First-principles data

PBEsol ΔSCF on r²SCAN+rVV10 geometries predicts that an F atom (in a molecule with no bond to the surface; bonded to Cl; F-Cl 1.63 Å) of intact adsorbed ClF3 on fluorinated monoclinic HfO2(-111), with 18.3 F per nm² (coverage 0.76 per nm²) (remark: not checked against measurements; the surface is metastable, as it has a lower form; partly dissociated, with a bond stretched by over 18%; a bond of the surface opens; less sure, as electrons probably drifted into a level that the hole pulls down) has a shift in fluorine 1s binding energy from that of fluorine bonded to chlorine at a distance of 1.71 Å in ClF3 vapour of 1.28 eV.